At the rev-vdW-DF2 level, the CCC adsorbate on Ru(101̄1) shows a q_Bader(ads) of -1.18 e, an adsorbate-induced work function change, one adsorbate per 0.93 nm² of 0.06 eV and a highest unscaled harmonic adsorbate frequency ω_max of 1274 cm^-1.

According to r2SCAN+rVV10, PhSH adsorbed on Mo(110), with half a layer of O in threefold hollows (2×1) (intact molecule, surface coverage 0.89 nm^-2) has a total Bader charge summed over the adsorbate atoms, net of nuclear charge of 0.15 e and a change in work function on adsorption (ΔΦ) of -0.91 eV.